First-principles data

1. Sr5AgZn4 intermetallic (P4/mmm), (101) facet, 11.2 Å slab: HISS (remark: doubtful: it includes the strain energy of another functional's geometry) surface energy 0.68 J/m2
2. platinum sulfide PtS2 (R-3m), 2D sheet, 3-layer stack: SCAN ionization energy 6.02 eV
3. calcium copper phosphide CaCu4P2 (P4_2/mnm), (001) facet, 5.6 Å slab: SOGGA density of states within about 0.2 eV of the Fermi level 0.335 states/eV per atom
4. NaCl-type HfC, gallium-on-hafnium substitution, substitution level 1/16: DFT-r2SCAN density of states within about 0.4 eV of the Fermi level 0.193 states/eV per atom